First-principles data

compound & space group & case & method & result \\
\hline
ScGaAlN3 & P63mc & C substituting for N (next to 3 Al and 1 Sc), 1 in 18 & DFT-PBEsol & ΔE$_{sub}$ 4.21 eV \\
Mo2RhNi & I4/mmm & - & r²SCAN+rVV10 & density of electronic states g(E) within roughly 0.2 eV on either side of the Fermi level 0.891 states/eV per atom; average v$_{F}$ 3.663 10⁵ m/s \\
Ca$_{8}$Pd$_{6}$Sr & R$\bar{3}$ & - & PET-OMat-S (machine-learned potential) & E$_{f}$ -0.56 eV/atom \\
AsPVW & Pmn2$_{1}$ & (010) facet, d$_{slab}$ = 5.7 Å & DFT-r2SCAN & work function 4.96 eV \\
NbSn$_{2}$ & I4/mmm & (100) facet, d$_{slab}$ = 7.3 Å & DFT-r2SCAN & density of electronic states g(E) within roughly 0.2 eV on either side of the Fermi level 0.528 states/eV per atom \\
Hf3Au2CuAl3 & P-62m & (10-10) surface, 17.5 Å film & HISS & work function 4.15 eV \\
Cr4AgZnTe2Se6 & R3m & - & PBEsol+DMFT & largest long-lived d-shell local moment in the paramagnetic state 3.326 μ_B; largest equal-time local magnetic moment of any d shell 3.528 μ_B \\
AsCuOTh & P4/nmm & (100) facet, d$_{slab}$ = 3.9 Å & N12-SX & computed energy band gap 0.36 eV \\
BaGd2PdO5 & P4/mbm & (101) surface, 4.4 Å film & DFT-r2SCAN & electron affinity (EA) 2.81 eV \\
As$_{4}$BeGe$_{2}$Zn & I$\bar{4}$ & - & PET-MAD-S 1.6+D3(BJ) (machine-learned potential) & mean atomic volume 20.9 A^3/atom \\
CuFePd$_{2}$ & - & film with its surfaces parallel to the (100) planes, t$_{film}$ ≈ 8 Å, surface ∥ parent {110}_tet & HISS & work function 4.61 eV \\
Pb4CdTe5 & C2/m & (100) surface, 3.9 Å film & vdW-DF & electron affinity (EA) 4.18 eV \\